Simulation summary

crystal	system	functional	remark	result	observed
a-SiO2 functionalized with OH at 4.1 groups/nm²	N atom (in C12H33HfN4; bonded to H, 2 C and Hf; donating an H bond to O) of reacted Hf(NEtMe)4 (turned into C12H33HfN4 (with H from the slab, on O)), coverage 0.69 × 10¹⁴ cm⁻²	r2SCAN+rVV10	one small patch, and a learned potential made the glass; the surface is metastable, as it has a lower form; other products may be lower	bond length d(N-H) 1.02 Å; bond length d(N-C) 1.48 Å; bond length d(N-Hf) 2.50 Å; H···A contact length of the donated hydrogen bond (A = O) 2.21 Å; height h above the top non-H atom of the adsorbate-free slab -0.1 Å	-
an isolated pair of neutral As and Au atoms	lowest electronic state found	scalar-relativistic r2SCAN	-	highest occupied orbital eigenvalue ε_H at 0.35 Å -3.49 eV; highest occupied orbital eigenvalue ε_H at 0.4 Å -4.93 eV; highest occupied orbital eigenvalue ε_H at 0.45 Å -5.62 eV; highest occupied orbital eigenvalue ε_H at 0.5 Å -5.48 eV; highest occupied orbital eigenvalue ε_H at 0.6 Å -5.49 eV; highest occupied orbital eigenvalue ε_H at 0.7 Å -5.75 eV	-
H-capped Si(111) with H bonded 1:1 to the top-layer Si atoms	C atom (in CHF2; bonded to H and 2 F, and to Si of the surface) of reacted CF2 (turned into CHF2 (with H from the slab, on Si)), coverage 0.87 × 10¹⁴ cm⁻²	HSE06 ΔSCF on r2SCAN+rVV10 geometries	other products may be lower	C 1s core-level binding energy (CLBE, from the surface's pre-adsorption vacuum level, aligned to one measured peak) 293.17 eV	-
D022 titanium trialuminide	D0_22 structure	r2SCAN	-	unit-cell parameter a 3.8247 Å; lattice constant c 8.5614 Å	a = 3.85, c = 8.6 Å (TiAl3 type (DO22))
4H-silicon carbide	H_i–Al_Si, ground-state structure at each charge state q	DD-r2SCAN	the pair may not be bound; not checked against measurements	defect relaxation volume in charge state -2 at E_F = E_VBM 6.7 Å^3; ΔV_rel (q = -2, E_F = E_C) 5.8 Å^3; dE_f/dε_∥ ((001) biaxial strain, tension positive, charge state -2, E_F = E_VBM) -92 meV/%; lowest slope of formation energy vs. tensile strain among defect orientations, uniaxial stress along [100], charge -2, Fermi level at the valence band maximum -42 meV/%; strain coefficient of the formation energy (tension positive) for uniaxial loading along [100] with free lateral relaxation, most positive over orientations, charge -2, Fermi level at E_V -34 meV/%	-
pristine Mo(110)	ordered monolayer of the phosphonic acid C18H39O3P (R-PO(OH)2 → RPO3H* + ½ H2, R = octadecyl)	BEEF-vdW on rev-vdW-DF2 geometries	not checked against measurements; a small difference, which magnifies errors	ΔE per added molecule (3.58 → 4.09 molecules/nm², ΔE < 0 favorable) -1.9 eV; ΔE per added molecule (4.09 → 4.77 molecules/nm², ΔE < 0 favorable) -5.1 eV	-
In-Ga-Zn oxide (amorphous, 5:1:6 metal atomic ratio)	O atom (bonded to 2 In, 1 Ga and 1 Zn at 1.98 to 2.34 Å), sample 3, generated by quenching, no defect introduced	r2SCAN	such values missed their lab check; a learned potential made the glass; the sign means little, as η is near 1	C_Q(¹⁷O) 3.06 MHz; electric field gradient asymmetry parameter 0.94	-
CH3Br adsorbed on Si-terminated hexagonal MoSi2(10-11)	-	rev-vdW-DF2	-	change in zero-point energy upon adsorption 0.02 eV; net QTAIM charge on the adsorbate 0.04 e; adsorption-induced work function change at a coverage of one adsorbate per 1.07 nm² -0.45 eV; ω_max of the adsorbate (harmonic) 3101 cm-1	-